Calculated properties

tetragonal SnZn2S4 in I-42m, no. 121 / AFQMC on the volume (with the RPA's size correction) / AFQMC bulk modulus 41.2 GPa / volume from auxiliary-field quantum Monte Carlo 22.29 Å3/atom / AFQMC volume correction -1.1 %
tetragonal AlCoFe6 (001) surface in P4/mmm, no. 123 / DFT (r2SCAN) / specific surface energy 2.26 J/m²
monoclinic FeMnB (10-2) surface in C2/m, no. 12 / DFT (r2SCAN) / vacuum work function 4.71 eV
Rh3AuZn4 in Pmmm / DFT (r2SCAN) (remark: the crystal is unstable) / decomposition energy for Zn(s) release 0.68 eV per Zn atom